First-principles data

According to DFT (r2SCAN), an Ir substitutional on Mg in double perovskite MgLa$_2$GeO$_6$ (1 in 4) has a lattice constant a of 5.578 Å, a lattice constant c of 13.29 Å, a mean distance from the doped site to its 6 nearest neighbours of 2.153 Å and a change in volume per atom of 1.749 %.
At the DFT (PBEsol) level, a Te substitutional on P in hexagonal W$_2$Fe$_3$P (P6$_3$/mmc) (1 in 6) shows a lattice constant a of 4.744 Å, a lattice constant c of 7.348 Å, a mean distance from the doped site to its 6 nearest neighbours of 2.447 Å and a change in volume per atom of 2.207 %.
According to DFT (r2SCAN), a Ga substitutional on Zn in rhombohedral Sr$_3$CoZnO$_6$ (R$\bar{3}$c) (1 in 4) has a lattice constant a of 9.510 Å, a lattice constant c of 10.76 Å, a mean distance from the doped site to its 6 nearest neighbours of 2.053 Å and a change in volume per atom of -0.328 %.
At the DFT (r2SCAN) level, a Si substitutional on In (next to 2 N) in orthorhombic In$_4$N$_3$As (Pmm2) (1 in 16) shows a lattice constant a of 3.709 Å, a lattice constant b of 7.382 Å, a lattice constant c of 5.209 Å, a mean distance from the doped site to its 2 nearest neighbours of 1.803 Å and a change in volume per atom of -1.855 %.
At the DFT (r2SCAN) level, a Ca substitutional on Mo in monoclinic BaMoO$_4$ (C2/c) (1 in 4) shows a lattice constant a of 8.199 Å, a lattice constant b of 12.74 Å, a lattice constant c of 5.919 Å, a mean distance from the doped site to its 4 nearest neighbours of 2.272 Å and a change in volume per atom of 2.411 %.
At the r2SCAN+D3(BJ) level, triclinic Pt$_5$Se$_7$STe$_2$ (P1) (middle pair) shows a lattice constant a of 7.550 Å, a lattice constant b of 8.394 Å, a lattice constant c of 11.11 Å and a shortest distance between the two S atoms of 3.701 Å.
At the DFT (r2SCAN) level, BaCu (R-3m) shows a lattice constant a of 4.461 Å and a lattice constant c of 25.00 Å.
According to r2SCAN+rVV10, monoclinic W$_3$SnS$_4$Se$_4$ (Pm) has a lattice constant a of 5.979 Å, a lattice constant b of 3.297 Å and a lattice constant c of 12.68 Å.
According to DFT (r2SCAN), a N substitutional on O in orthorhombic Sr$_2$OBr$_2$ (Ibam) (1 in 6) has a lattice constant a of 7.187 Å, a lattice constant b of 12.08 Å, a lattice constant c of 6.412 Å, a mean distance from the doped site to its 4 nearest neighbours of 2.465 Å and a change in volume per atom of 1.159 %.
According to DFT (PBEsol), tetragonal Ca$_2$AuGa (P4/mmm) has a lattice constant a of 3.569 Å, a lattice constant c of 7.300 Å, a density of 6.193 g/cm³, a mean distance to the nearest neighbour of 3.099 Å and a shortest distance between two atoms of 3.082 Å.
According to DFT (r2SCAN), Ag substituting for Cu in CuBC4N4 (P-43m) (1 in 4) has a lattice constant a of 5.468 Å, a mean distance from the doped site to its 4 nearest neighbours of 2.216 Å and a change in volume per atom of 4.653 %.
At the DFT (r2SCAN) level, a Ga substitutional on Al (next to 3 Mg and 6 Y) in trigonal MgYAl (P31m) (1 in 9) shows a lattice constant a of 7.354 Å, a lattice constant c of 4.533 Å, a mean distance from the doped site to its 9 nearest neighbours of 3.025 Å and a change in volume per atom of -0.584 %.